First-principles data

| formula | symmetry | case | theory | calculated band gap [eV] |
|---|---|---|---|---|
| tetragonal AgFeP | P4/nmm, no. 129 | under an applied pressure of 1.5 GPa | TPSS | 0.00 |